Simulation summary

crystal & symmetry & system & method & remark & net spin moment [μB per atom] \\
\hline
Cu₂NpGe₂(100) & #139 & film 4.0 angstroms in thickness & DFT-LDA & - & 0.80 \\
CuNiCoTi(110) & #99 & film 6.3 angstroms in thickness & DFT (PBEsol) & - & 0.11 \\
VMnSb₂O₈(100) & #65 & film 9.7 angstroms in thickness & DFT (r2SCAN) & - & 0.28 \\
Mn₂CoS₄ & #12 & - & DFT (r2SCAN) & not the ground state; doubtful: the cell isn't fully relaxed & 1.29 \\
Ir₂Mg₂Sr & - & thin film exposing the (100) face, about 11 Å thick, orientation given in the ordered crystal's axes, with cobalt in place of the outermost iridium & DFT (r2SCAN) & - & 0.23 \\
Mo3MnRu2 & P4/mmm & - & r²SCAN+rVV10 & - & 0.49 \\
FeRhNi2 & I4/mmm & (100) surface, 8.9 Å film & hybrid DFT (HSE06) & - & 1.52 \\
Pd₄Ni₃Cu₃Rh₂ & #139 & - & DFT (r2SCAN) & - & 0.43 \\
ferropseudobrookite (Ti₂FeO₅) & - & (001) surface plane, film 5.0 angstroms in thickness & HLE16 & - & 0.50 \\
Ca2CoTeO6 & P21/c & (010) surface, 8.4 Å film & WC & - & 0.37 \\
AuRhFe₂ & - & thin film exposing the (100) face, thickness ≈ 8 Å, indexed as {110} in the underlying tetragonal cell & TM & - & 1.74 \\
Ca3MnGa3Ge2 & P-62m & - & HISS & - & 0.44 \\
Co5CuGa4 & P4/mmm & (110) surface, 4.0 Å film & HSE12s & - & 0.95 \\
PdPtFe₂(110) & #123 & film 3.8 angstroms in thickness & DFT (PBEsol) & - & 1.75 \\
Cu2BiF8 & C2/m & - & r²SCAN+D3(BJ) & - & 0.25 \\
Nb2Co7 & - & (001) film, about 12 Å thick, with Cu for the outermost Co & HSE12s & - & 0.95 \\
Ni₃PdPt₂Fe₂ & #12 & - & DFT (PBEsol) & - & 1.18 \\
Co₄W₂Nb₅Ti & #139 & - & DFT (r2SCAN) & - & 0.47 \\
NiPt₃(110) & #47 & film 8.8 angstroms in thickness & DFT (PBEsol) & - & 0.34 \\
CrClBr₂ & #12 & atomically thin sheet, number of layers: 1 & DFT-LDA & - & 0.75 \\
U2Pt2In & P4/mbm & (100) surface, 3.8 Å film & DFT (r2SCAN) & not the ground state & 1.22 \\
Cu₂BrCl₃ & #6 & - & optB88-vdW & - & 0.00 \\
Ga₄Co₂Mg₂CaSr & #123 & - & DFT (PBEsol) & - & 0.06 \\
NiPd(001) & #12 & film 13.0 angstroms in thickness & WC & - & 0.54 \\